{"formula": "TiTa3Zr2N6", "sg": "R32", "xc": "PBEsol", "formation enthalpy [eV/atom]": -1.57}
{"formula": "NiCu2", "sg": "P-3m1", "xc": "PBEsol", "lowest q = 0 optical phonon frequency ν_opt (minus sign if imaginary) [cm⁻¹]": 109.9}
{"formula": "He (helium)", "sg": "Pm-3n", "xc": "HSE06+D3", "remark": "doubtful: two programs disagree under rVV10; without LO-TO splitting", "highest phonon wavenumber at q = 0 (without LO–TO splitting) [cm⁻¹]": 79}
{"formula": "BeSiAs2", "sg": "Pna2_1", "xc": "HISS", "V/N [Å³/atom]": 18.7}
{"formula": "Cu2Bi2O2SSe", "sg": "P4mm", "case": "+2.4% uniaxial strain along [001]", "xc": "r²SCAN+D3(BJ)", "E_strain [meV atom⁻¹]": 2.231, "applied uniaxial stress (σ > 0 for tension) [GPa]": 1.841}
{"formula": "chalcostibite copper antimony disulphide", "sg": "Pnma", "case": "uniaxial strain ∥ [100]: +1.2%", "xc": "r²SCAN+D3(BJ)", "E_strain [meV atom⁻¹]": 0.952, "applied uniaxial stress (σ > 0 for tension) [GPa]": 1.239}
{"formula": "Ti6Nb3NiPd2", "sg": "Cmmm", "case": "[100], [001] shear strain component = +2.25%", "xc": "r2SCAN", "lowest q = 0 optical phonon frequency ν_opt (minus sign if imaginary) [cm⁻¹]": 81.34}
{"formula": "RhAlI6", "sg": "C2", "xc": "LDA", "bulk modulus B0 [GPa]": 22}
{"formula": "AgZnGe", "sg": "F-43m", "xc": "AM05", "lowest q = 0 optical phonon frequency ν_opt (minus sign if imaginary) [cm⁻¹]": 123.5}
{"formula": "HfVCS", "sg": "P-6m2", "xc": "PBEsol", "formation enthalpy [eV/atom]": -1.10}
{"formula": "CsK2OI", "sg": "P4/mmm", "xc": "r2SCAN", "formation enthalpy [eV/atom]": -1.42}
{"formula": "Ni4Bi3PTe4", "sg": "P3m1", "xc": "optB88-vdW", "remark": "doubtful: it includes the strain energy of another functional's geometry", "NiPTe–NiBiTe mixing energy (P3m1 endmembers as reference) [meV atom⁻¹]": 4.325}
{"formula": "Cu2ZnSiSe2Te2", "sg": "Fmm2", "case": "uniaxial strain ∥ [001]: +1%", "xc": "r2SCAN", "first-shell Cu bond distance (max.) [Å]": 2.550, "average transverse strain [%]": -0.359}
{"formula": "PbBiO2I (lead bismuth oxyiodide)", "sg": "I4mm", "xc": "DSH", "computed band gap [eV]": 2.92, "observed": "PbBiO2I (I4/mmm): optical gap = 1.92 eV (powder, diffuse reflectance)"}
{"formula": "V4NiPd", "sg": "Cmmm", "xc": "HSE06", "V/N [Å³/atom]": 12.8}
{"formula": "SnGe3SeTe3", "sg": "Pm", "xc": "HSE06", "computed Eg (direct) [eV]": 0.855}
{"formula": "Cs2AlH5", "sg": "P4/mmm", "xc": "LDA", "V/N [Å³/atom]": 17.9}
{"formula": "MgCdZn2TeS3", "sg": "Cm", "xc": "PET-OMAD-S (machine-learned potential)", "formation enthalpy [eV/atom]": -0.77}
{"formula": "Ta2Mo", "sg": "Cmcm", "xc": "EAM (force field)", "remark": "without LO-TO splitting", "highest phonon wavenumber at q = 0 (without LO–TO splitting) [cm⁻¹]": 219}
{"formula": "Mg2Pb2Se3Te", "sg": "Cm", "xc": "r2SCAN", "lowest q = 0 optical phonon frequency ν_opt (minus sign if imaginary) [cm⁻¹]": 21.01, "average high-frequency dielectric constant": 10.69, "long-wavelength refractive index n∞ averaged over polarisation directions": 3.270}
{"formula": "ScInGa2N4", "sg": "Cm", "xc": "PBE0", "computed band gap [eV]": 3.12}
{"formula": "CoAlRuCu", "sg": "I4/mmm", "xc": "PBEsol", "Poisson's ratio (Voigt–Reuss–Hill average)": 0.342}
{"formula": "Sc4Ga3N7", "sg": "R3m", "xc": "r2SCAN", "hole eff. mass (directional harmonic avg.) [m_0]": 0.687}
{"formula": "Ti6InGa", "sg": "P-6m2", "case": "on the lattice of Ti6InBi", "xc": "HSE06", "density of states within about 0.2 eV of the Fermi energy [states/eV per atom]": 0.418}
{"formula": "ramsdellite TiO2", "sg": "Pnma", "case": "at 5 GPa", "xc": "PBEsol", "lowest q = 0 optical phonon frequency ν_opt (minus sign if imaginary) [cm⁻¹]": 82.99}
{"formula": "Cu2CrAlO4", "sg": "C2/m", "xc": "AM05+U", "maximum site-projected spin moment [μ_B]": 2.967}
{"formula": "CaMgSc4In6", "sg": "C2/m", "xc": "PET-OMAD-S (machine-learned potential)", "bulk modulus B0 [GPa]": 57}
{"formula": "Ti4AuInC2", "sg": "P-6m2", "xc": "r2SCAN", "remark": "doubtful", "bulk resistivity at room temperature [micro-ohm cm]": 61.3}
{"formula": "NbWS3Se", "sg": "P3m1", "xc": "HSE06+D3(BJ)", "bulk modulus B0 [GPa]": 71}
{"formula": "Au4SrAs2", "sg": "R-3m", "xc": "MACE-MPA-0 (machine-learned potential)", "formation enthalpy [eV/atom]": -0.30}
{"formula": "MgCd3SeTe3", "sg": "Pmm2", "case": "uniaxial strain ∥ [010]: -1%", "xc": "PBE0-1/3", "computed band gap [eV]": 2.89}
{"formula": "Nb5W2", "sg": "R-3m", "xc": "PBEsol", "density of states within about 0.2 eV of the Fermi energy [states/eV per atom]": 0.965}